Calculated properties

| Formula | Symmetry | Functional | λep⟨(ħω)²⟩ with the r²SCAN functional [meV²] | Logarithmic moment ω_log of the Eliashberg spectral function at the r2SCAN level [meV] |
|---|---|---|---|---|
| La₂Pd₅Au₁₂ | R-3m | r2SCAN | 27 | 7.2 |
| ScW₂C₃ | P6₃/mcm | r2SCAN | 342 | 14.8 |